{"formula": "La3MnGaSe7", "sg": "P6_3", "case": "neutral Ga_La, 24-atom supercell", "xc": "r2SCAN", "remark": "not the ground state", "net spin magnetization integrated over the cell [Bohr magnetons]": 8, "maximum local spin moment [Bohr magnetons]": 4.010}
{"formula": "Cr2AgS4", "sg": "I4_1/amd", "case": "neutral He_i, 28-atom supercell", "xc": "HSE06", "remark": "doubtful: the cell, or its vacuum, may be too small for this result", "net spin magnetization integrated over the cell [Bohr magnetons]": 22}
{"formula": "PdSe6Cl2", "sg": "P2_1/c", "case": "Sb_Se (site 1 of 3), 1 in every 24 substituted", "xc": "r2SCAN", "net spin magnetization integrated over the cell [Bohr magnetons]": 1, "maximum local spin moment [Bohr magnetons]": 0.348}
{"formula": "K2GeCl6", "sg": "I4/m", "case": "neutral V_K, 36-atom supercell", "xc": "PBEsol", "remark": "doubtful", "net spin magnetization integrated over the cell [Bohr magnetons]": 0.383, "maximum local spin moment [Bohr magnetons]": 0.016}